formula & space group & method & result \\
\hline
rhombohedral RuZrTaN2 & No. 160 & PET-OMat-S (machine-learned potential) & ΔE_f -0.81 eV per atom \\
orthorhombic Si2H6O2S & No. 63 & DD-r2SCANH & calculated energy band gap 6.66 eV \\
cubic Zn3CuO & No. 221 & LDA & density of states within about 0.2 eV of the Fermi energy 0.253 states/eV per atom \\
MgAl2Se4 & Aem2 & r²SCAN & ΔE_f -1.15 eV per atom \\